First-principles data

CoSc₂Si₂ (P4/mbm)
functional: OFR2
density of states N(E) averaged over approximately EF ± 0.4 eV: 0.694 states/eV per atom

AlB₂N₂P (P3m1), Si-for-N substitution (site 2 of 4), Si doping level: 6.25%
functional: rVV10
density of states N(E) averaged over approximately EF ± 0.4 eV: 0.098 states/eV per atom

W₃Ta₁₃ (Amm2)
functional: r2SCAN+D3(BJ)-ATM
density of states N(E) averaged over approximately EF ± 0.4 eV: 1.095 states/eV per atom

Mg2Ga5 (I4/mmm), neutral Ga vacancy (8-fold site), 28-atom cell
functional: HSE06
density of states N(E) averaged over approximately EF ± 0.4 eV: 0.264 states/eV per atom